Simulation summary

Task: estimate the r2SCAN, averaged at 300 K result for CaSc2O4 (Pnma).
Answer: average effective mass of holes 2.23 m0

Task: estimate the r2SCAN+rVV10 result for WMoS4 (Cm).
Answer: volume per atom 18.2 A^3/atom